At the transition-state theory on rev-vdW-DF2//r²SCAN+rVV10 level, the reaction [CHO2]* + MoO2Cl2 → Cl* + [CHO2]MoO2Cl at a full inhibitor layer of HCOOH (bound by HCOOH + NH2* → CHO2* + NH3; 4.3 per nm²) on amorphous Si3N4 with 4.3 NH2 and 4.3 NH per nm² (1.16 nm² cell, gas at 10 Pa) (remark: not checked against measurements; from a constrained structure, not a true saddle; its edge-sharing tetrahedra may be unusually reactive; one patch of a glass that a learned potential made; the slab has a lower form; with estimated vibrations) shows a log₁₀ of the net reaction rate per surface site (s⁻¹) at 250 °C, side reactions ignored of 0.6, a log₁₀ of the net reaction rate per surface site (s⁻¹) at 400 °C, side reactions ignored of 0.7 and a log₁₀ of the net reaction rate per surface site (s⁻¹) at 550 °C, side reactions ignored of 0.6.
According to rev-vdW-DF2//r²SCAN+rVV10, the reaction SiMe2(nOct)(NMe2) → SiMe2(nOct)* + NMe2* (SiMe2(nOct)(NMe2) = (dimethylamino)dimethyl(octyl)silane) on pristine W(110) (1.48 nm² of surface per supercell) (remark: not checked against measurements) has a ΔE, separated reactants → adsorbed products, annealed surface of -2.95 eV.
At the HSE level, the point defect Tc$_{i}$ in diamond cubic Si (total magnetization (μB): 0 for q = +1, 1 for q = 0) shows a (0/+1) level relative to the valence band maximum of 0.62 eV and a (0/+1) level's depth below the conduction band minimum of 0.52 eV.
At the LAK with a full core hole on r²SCAN geometries level, an O atom (neighbours Zn at 1.91 Å (which has 4 O), Zn at 1.93 Å (4 O), In at 2.09 Å (6 O)) in amorphous indium gallium zinc oxide with an atomic ratio of In:Ga:Zn = 1:1:2 (quenched sample no. 3, free of defects, convolved with a 1 eV broadening function, energies calibrated on the observed peak of ZnO) (remark: not checked against measurements; a learned potential made the glass) shows an O K-edge σ$_{abs}$ at peak 1 of 2 of 1.05 Mb and an O K-edge absorption cross section at the 2nd of 2 peaks of 0.69 Mb.
According to HSE, the point defect Cu$_{Si}$ in 3C-SiC (F-43m) (remark: this method missed its lab check on levels) has a zero-phonon line (ZPL) for hole capture at q = -1 of 1.37 eV, a structural relaxation energy after a defect of charge -1 captures a hole of 0.26 eV, a ⟨ħω⟩ (h⁺ capture, initial q = -1) of 77 meV, a lower bound on the Huang–Rhys factor S for hole capture in charge state -1 of 3.4, a classical hole capture barrier (q = -1) of 1.20 eV and a photoluminescence peak energy for radiative recombination of a valence-band hole with the defect in charge state -1 of 1.12 eV.
According to GGA-PBEsol, tetragonal (P42/nmc) Hf$_{0.5}$Zr$_{0.5}$O$_{2}$ with uncompensated O vacancies on 1.56% of the O sites (0% biaxial strain relative to the polar phase's (001) plane, lowest-energy orientation for this phase, one Hf$_{16}$Zr$_{16}$O$_{63}$ SQS cell) (remark: not checked against measurements) has an orientationally averaged ε$_{∞}$ of 5.56.
At the HSE06 on r²SCAN geometries level, a Ga atom (bonded to 4 O; 2.48 Å from the defect) at interstitial H (charge +1; as a hydroxyl; nearest metals Ga at 2.5 Å, Zn at 2.5 Å, Zn at 2.9 Å, In at 3.1 Å and In at 3.4 Å) in low-density amorphous InGaZnO$_{4}$ (5.24 g/cm³) (remark: such values missed their lab check; a learned potential made the glass) shows a ⁷¹Ga NMR quadrupolar coupling parameter C_Q of -16.0 MHz.
At the r²SCAN level, an In atom (neighbours O at 2.00, 2.15, 2.19, 2.20 and 2.26 Å; nearest metal Zn at 2.92 Å; 2.2 Å from the defect) at an O vacancy (charge +1; the missing O was bonded to 3 In and 1 Zn; nearest metals Zn at 1.8 Å, In at 2.2 Å, In at 2.3 Å, In at 2.5 Å and In at 3.6 Å) in amorphous indium gallium zinc oxide with an atomic ratio of In:Ga:Zn = 5:1:3 (remark: a learned potential made the glass; it may ionize in a larger cell; this form is never the stable one in HSE06) shows a s-orbital spin population in the atom's PAW sphere of 0.020 electrons, a p contribution to the atom's net spin in its projector augmented-wave (PAW) sphere of 0.024 electrons and a d-orbital spin population in the atom's PAW sphere of 0.012 electrons.
At the PBEsol ΔSCF on r²SCAN+rVV10 geometries level, a surface Al atom (bonded to 10 Al, and to Mo of the adsorbate; 2.2 Å below the adsorbate-free surface's top heavy atom) beside the adsorbed product of the step MoO2Cl* → MoO2* + Cl* (earlier: MoO2Cl2 dissociates at its bond to Cl) on bare Al(111) surface (coverage 0.91 × 10¹⁴ cm⁻²) (remark: its lab check passed, but had no case like this; the product may have lower forms) shows an Al 2p3/2 core-level binding energy (CLBE, Fermi-level reference, aligned to one measured peak) of 72.56 eV and an Al 2p3/2 chemical shift referenced to the substrate's own Al 2p3/2 line of -0.08 eV.
At the HSE06 on r²SCAN+rVV10 geometries level, beryllium- and fluorine-doped TiO$_{2}$ anatase (1 Be in place of titanium and 2 F in place of oxygen in 8 formula units) (lowest-energy configuration found, zero stress) (remark: the same calculation in r2SCAN+rVV10 missed its lab check; these methods wrongly put other TiO2 phases below rutile) shows a total energy referenced to the rutile polymorph of -35.6 meV per formula unit.
At the scalar-relativistic CCSD(T) level, the isolated neutral Ar–Ta diatomic system (lowest potential curve found, separated-atom asymptote set to zero) (remark: not checked against measurements; lacks spin-orbit coupling, which matters here) shows a V(r = 1 Å) of 142.2 eV, a V(r = 1.1 Å) of 94.22 eV, a V(r = 1.2 Å) of 63.04 eV, a V(r = 1.3 Å) of 42.81 eV, a V(r = 1.4 Å) of 29.23 eV and a V(r = 1.5 Å) of 20.00 eV.
According to r²SCAN, polar orthorhombic (Pca21) Hf0.5Zr0.5O2 with Y on 6.25% of the cation sites and compensating vacancies on 1.56% of the O sites ((111) film at -1% biaxial strain, one quasi-random Hf15Zr15Y2O63 cell) (remark: not checked against measurements) has an ε$_{r}$^S (static, mean) of 22.9, an out-of-plane static dielectric constant at fixed strain of 23.2, an orientationally averaged ε$_{∞}$ of 4.80, a static k value along the long a-axis at fixed strain of 19.8, a static dielectric tensor component ε$_{22}$ at constant strain of 24.2 and a static dielectric constant along the polar c axis at fixed strain of 24.6.
According to r²SCAN, a Si dangling bond (backed by three Si, a centre of the Pb family) near the interface of SiO$_{2}$ on Si(111) (located in Si, interface 1 at a distance of 1.1 Å) (remark: one site in one model; one charge is only metastable; the same calculation in HSE06 failed its lab check) has a +1/0 trap level above the silicon valence band edge of -0.09 eV and a 0/-1 trap level above the silicon valence band edge of 0.83 eV.
At the r²SCAN level, a nearest-neighbor N$_{Ge}$–Si$_{Ge}$ pair in alpha-Ge (at the measured lattice, charge +1, C3v symmetry, local vibrational mode: the 4th highest of 4, shared by the defect's N and Si) shows a change in harmonic wavenumber when the defect's silicon-28 atom is replaced by silicon-30 of -5.0 1/cm and a harmonic ¹⁴N → ¹⁵N isotope shift for the defect N atom of -1.5 1/cm.
At the r²SCAN+rVV10//rev-vdW-DF2 level, SiHCl* dissociation to SiCl* + H* at the (211) surface of rhodium (remark: not checked against measurements; the slab's lower magnetic state isn't used) shows a reaction energy E$_{rxn}$, non-interacting separate adsorbates of -1.26 eV.
According to r²SCAN + a Boltzmann size-effect model, C54 TiSi2 (Fddd) ((100) top surface, current in that plane and perpendicular to [011], single crystal with fully diffuse surfaces, with a the shortest axis and c the longest) (remark: not checked against measurements; its bulk resistivity comes from a calculation that missed its lab check) has a ρ$_{film}$ (5 nm, 295 K) of 25.3 μΩ·cm, a ρ$_{film}$ (10 nm, 295 K) of 18.4 μΩ·cm and a ρ$_{film}$ (20 nm, 295 K) of 14.7 μΩ·cm.